Simulation summary

With LDA, we obtain for trigonal MoSe3TaTe [P3m1, trigonal] a N(E) within ~0.2 eV of EF of 0.487 states/eV per atom.
With optB86b-vdW, we obtain for orthorhombic HfTaW4 [Cmmm, orthorhombic] (in the unit cell of TiTaW4) a N(E) within ~0.2 eV of EF of 0.564 states/eV per atom.
With r2SCAN, we obtain for orthorhombic MgNZr3 [Pmmm, orthorhombic] (under 8 GPa pressure) a N(E) within ~0.2 eV of EF of 0.530 states/eV per atom.
With PBEsol+SOC, we obtain for trigonal Al2Ge2La [P-3m1, trigonal] a N(E) within ~0.2 eV of EF of 0.384 states/eV per atom.
With rVV10, we obtain for Bi2Te3-type diindium tritelluride (uniaxial strain ε = -1.2% along [0001]) a N(E) within ~0.2 eV of EF of 0.320 states/eV per atom, an E_strained − E_unstrained of 0.465 meV per atom and a uniaxial stress (+ tensile, − compressive) of -0.408 GPa.
With LDA, we obtain for monoclinic GeSi5Ta2Ti [C2, monoclinic] a N(E) within ~0.2 eV of EF of 0.250 states/eV per atom.
With PBEsol, we obtain for Pb2Ge3C [Cm] (at 4 GPa) a N(E) within ~0.2 eV of EF of 0.131 states/eV per atom.
With MS0, we obtain for MgHfIrAl [F-43m] (on the lattice of MgHfIrGa) a N(E) within ~0.2 eV of EF of 0.185 states/eV per atom and an avg. Fermi velocity vF of 3.131 10⁵ m/s.
With HSE06, we obtain for orthorhombic MoN2Ti [Amm2, orthorhombic] (in the unit cell of WMoN2) a N(E) within ~0.2 eV of EF of 0.088 states/eV per atom.
Calculations on Sn3Si6C [Imm2] (+2% biaxial strain in the (001) plane) with rev-vdW-DF2 yield a N(E) within ~0.2 eV of EF of 0.152 states/eV per atom, an E_strained − E_unstrained of 7.114 meV per atom and an average in-plane stress (tensile positive) of 2.413 GPa.
With PBEsol, we obtain for CuPd2In3 [P4/mmm] a N(E) within ~0.2 eV of EF of 0.330 states/eV per atom, a direction-averaged Drude plasma frequency of 6.511 eV, a ħω_p,ab of 6.982 eV, a ħω_p,c of 5.446 eV, a bulk resistivity × MFP, directional mean of 11.61 10⁻¹⁶ Ω m² and a basal-plane ρλ of 10.46 10⁻¹⁶ Ω m².
Calculations on ScCu2Si2 [I4/mmm] with SCAN yield a N(E) within ~0.2 eV of EF of 0.208 states/eV per atom.
With rVV10, we obtain for trigonal S5SeTi3 [P3m1, trigonal] a N(E) within ~0.2 eV of EF of 0.620 states/eV per atom, a GH of 20.29 GPa, a Young's modulus (Voigt–Reuss–Hill average) of 53.05 GPa, an elastic constant C11 of 141.6 GPa, an elastic constant C12 of 47.88 GPa and an elastic constant C13 of 15.38 GPa.
With r2SCAN, we obtain for tetragonal GaIr3 [I4/mcm, tetragonal] a N(E) within ~0.2 eV of EF of 0.739 states/eV per atom, a GH of 110.9 GPa, a Young's modulus (Voigt–Reuss–Hill average) of 296.3 GPa, an elastic constant C11 of 461.6 GPa, an elastic constant C12 of 220.1 GPa and an elastic constant C13 of 224.2 GPa.
Calculations on tetragonal CoSiSr [P4/nmm, tetragonal] with PBEsol yield a N(E) within ~0.2 eV of EF of 0.559 states/eV per atom, a GH of 30.19 GPa, a Young's modulus (Voigt–Reuss–Hill average) of 72.52 GPa, an elastic constant C11 of 126.7 GPa, an elastic constant C12 of 29.22 GPa and an elastic constant C13 of 21.04 GPa.
Calculations on cubic CuPdTi6 [Pm-3, cubic] with rev-vdW-DF2 yield a N(E) within ~0.2 eV of EF of 1.353 states/eV per atom.
With LDA, we obtain for TaGe2 [I4/mmm] a N(E) within ~0.2 eV of EF of 0.271 states/eV per atom and an avg. Fermi velocity vF of 7.892 10⁵ m/s.
Calculations on tetragonal Cu8Mn [I4/mmm, tetragonal] (in the unit cell of MnPt8) with HSEsol yield a N(E) within ~0.2 eV of EF of 0.293 states/eV per atom, a spin polarization P close to the Fermi level of -5.40 % and a largest local spin magnetic moment μ_spin of 4.592 μB.
With HISS+SOC, we obtain for monoclinic NbSi4TiZr2 [Pm, monoclinic] a N(E) within ~0.2 eV of EF of 0.351 states/eV per atom.
With PBEsol, we obtain for BaAuIn2Ge [I4mm] a N(E) within ~0.2 eV of EF of 0.338 states/eV per atom, a GH of 25.06 GPa, a Young's modulus (Voigt–Reuss–Hill average) of 65.76 GPa, an elastic constant C11 of 76.65 GPa, an elastic constant C12 of 44.50 GPa and an elastic constant C13 of 48.56 GPa.
Calculations on cubic CaCd3 [Pm-3m, cubic] with HSEsol yield a N(E) within ~0.2 eV of EF of 0.476 states/eV per atom and an avg. Fermi velocity vF of 9.057 10⁵ m/s.
Calculations on cubic Ca2HgPb [Fm-3m, cubic] (in the unit cell of Ca2HgGe) with LDA yield a N(E) within ~0.2 eV of EF of 0.233 states/eV per atom and an avg. Fermi velocity vF of 4.907 10⁵ m/s.
With LDA, we obtain for rhombohedral BaGaPtSr [R3m, rhombohedral] (remark: doubtful: it relaxed to a cell whose proportions differ from the given one's by over 8%) a N(E) within ~0.2 eV of EF of 0.809 states/eV per atom and an avg. Fermi velocity vF of 3.687 10⁵ m/s.
Calculations on orthorhombic Mg5Pt3 [Cmmm, orthorhombic] with PBEsol yield a N(E) within ~0.2 eV of EF of 0.312 states/eV per atom, a GH of 33.75 GPa, a Young's modulus (Voigt–Reuss–Hill average) of 90.98 GPa, a Poisson's ratio (Voigt–Reuss–Hill average) of 0.348, a longitudinal wave velocity of the polycrystalline aggregate of 4.020 km/s and a S-wave velocity of the polycrystalline material of 1.941 km/s.
Calculations on monoclinic CuSn2 [C2/m, monoclinic] with HSE06 yield a N(E) within ~0.2 eV of EF of 0.350 states/eV per atom.
With r2SCAN, we obtain for B19 PdTi a N(E) within ~0.2 eV of EF of 1.050 states/eV per atom and an avg. Fermi velocity vF of 3.224 10⁵ m/s.
With r2SCAN, we obtain for Ti3Ir2Pt [P4/mmm] (+2.4% biaxial strain in the (001) plane) a N(E) within ~0.2 eV of EF of 1.035 states/eV per atom, an E_strained − E_unstrained of 15.83 meV per atom and an average in-plane stress (tensile positive) of 5.251 GPa.
Calculations on Sc2ZnAl3 [R-3m] (+1.5% biaxial strain in the (0001) plane, other dimensions held) with AM05 yield a N(E) within ~0.2 eV of EF of 0.739 states/eV per atom, an E_strained − E_unstrained of 5.377 meV per atom and an average in-plane stress (tensile positive) of 3.280 GPa.
Calculations on rhombohedral ordered Si0.5Ge0.3Sn0.2 [R3m, rhombohedral] (under 4 GPa pressure) with LDA yield a N(E) within ~0.2 eV of EF of 0.082 states/eV per atom.
With SOGGA, we obtain for tetragonal CuTa3 [P4/mmm, tetragonal] a N(E) within ~0.2 eV of EF of 0.935 states/eV per atom and an avg. Fermi velocity vF of 3.553 10⁵ m/s.
Calculations on tetragonal Co8Pd [I4/mmm, tetragonal] with PBEsol+SOC yield a N(E) within ~0.2 eV of EF of 1.115 states/eV per atom, a largest local spin magnetic moment μ_spin of 1.698 μB and a maximum on-site orbital magnetic moment (absolute value) of 0.081 μB.
With r²SCAN-L, we obtain for Pb2GeSn [P3m1] (-2.4% biaxial strain in the (0001) plane, other dimensions held) a N(E) within ~0.2 eV of EF of 0.157 states/eV per atom.